Within a learned potential, on a structure that it relaxed and DFT didn't, YFe₂Si₂ (I4/mmm, No. 139) (partner: MgO(001), face: (0 0 1)) is found to have a work of adhesion Wad with MgO(001) from a machine-learning potential (structure relaxed with that potential, not DFT) of 0.58 J/m2 and a MLIP wetting ratio with MgO(001) (MLIP-relaxed structure, no DFT relaxation) of 0.14.
Fe5Co3 (Im-3m) (partner: MgO(001), face: (1 0 0)) was studied in a learned potential, on a structure that it relaxed and DFT didn't, where its work of adhesion Wad with MgO(001) from a machine-learning potential (structure relaxed with that potential, not DFT) equals 1.92 J/m2 and its MLIP wetting ratio with MgO(001) (MLIP-relaxed structure, no DFT relaxation) equals 0.32.